When Sr₂TiSnO₆ (space group P4/mmm, tetragonal) is calculated with PBE, the calculated Eg (direct) is 2.299 eV. We ran mBJ on TlSe-type InGaSe₂ and found that its calculated Eg (direct) is 0.285 eV. We ran HSE06@PBE on SnSrHf₂O₆ (space group Amm2, orthorhombic) and found that its calculated Eg (direct) is 4.539 eV. We ran r2SCAN+rVV10 on SnGe₄STe₄ (space group R3m, rhombohedral) and found that its calculated Eg (direct) is 0.672 eV. We ran LDA on akimotoite (MgSiO3) (space group R-3) and found that its calculated Eg (direct) is 6.475 eV. Experiment gives MgSiO3 (enstatite, Pbca) a band gap of 8.8 eV (300 K, normal-incidence specular reflectance). We ran PBE0@PBE on M'-LuTaO₄ (space group P2/c, monoclinic) and found that its calculated Eg (direct) is 7.058 eV. We ran r2SCAN0 on Li₃AlAs₂Mo₂O₁₄ (space group P1̄, triclinic) and found that its calculated Eg (direct) is 5.399 eV. When Ge₃Hf₃N₈ (space group Imm2, orthorhombic) is calculated with optB88-vdW, the calculated Eg (direct) is 0.699 eV. When CuGaCl₄ (space group P2/m, monoclinic) is calculated with PBE+D3(BJ), the calculated Eg (direct) is 0.727 eV. We ran GW (G0W0 from PBE) on In₄P₃As (space group Cm, monoclinic) and found that its calculated Eg (direct) is 0.856 eV. When an ultrathin sheet of ZnCl₂ is calculated with PBE, the calculated Eg (direct) is 4.735 eV. We ran PBE on YInN₂ (space group P4/nmm, tetragonal) (under uniaxial strain of +1.6% in the [110] direction) and found that its calculated Eg (direct) is 0.800 eV.